Simulation summary

amorphous Ti61Ge22Nb17 oxide | r²SCAN+rVV10 (remark: a learned potential made the glass) | harmonic specific heat at 100 K 0.223 J g⁻¹ K⁻¹ | harmonic specific heat at 150 K 0.350 J g⁻¹ K⁻¹ | harmonic specific heat at 200 K 0.451 J g⁻¹ K⁻¹ | harmonic specific heat at 250 K 0.529 J g⁻¹ K⁻¹ | harmonic specific heat at room temperature 0.587 J g⁻¹ K⁻¹ | harmonic specific heat at 400 K 0.664 J g⁻¹ K⁻¹
amorphous Si0.581N0.419:H (26 at.% H, density 1.986 g/cm³) | r²SCAN+rVV10 (remark: a learned potential made the glass) | harmonic specific heat at 100 K 0.255 J g⁻¹ K⁻¹ | harmonic specific heat at 150 K 0.425 J g⁻¹ K⁻¹ | harmonic specific heat at 200 K 0.577 J g⁻¹ K⁻¹ | harmonic specific heat at 250 K 0.710 J g⁻¹ K⁻¹ | harmonic specific heat at room temperature 0.821 J g⁻¹ K⁻¹ | harmonic specific heat at 400 K 0.987 J g⁻¹ K⁻¹
amorphous As18Ge15Se67 | r²SCAN+rVV10 (remark: a learned potential made the glass) | harmonic specific heat at 100 K 0.220 J g⁻¹ K⁻¹ | harmonic specific heat at 150 K 0.264 J g⁻¹ K⁻¹ | harmonic specific heat at 200 K 0.286 J g⁻¹ K⁻¹ | harmonic specific heat at 250 K 0.298 J g⁻¹ K⁻¹ | harmonic specific heat at room temperature 0.305 J g⁻¹ K⁻¹ | harmonic specific heat at 400 K 0.312 J g⁻¹ K⁻¹
amorphous titanium lanthanum oxide (Ti0.63La0.37O1.815) | r²SCAN+rVV10 (remark: a learned potential made the glass) | harmonic specific heat at 500 K 0.567 J g⁻¹ K⁻¹ | harmonic specific heat at 600 K 0.586 J g⁻¹ K⁻¹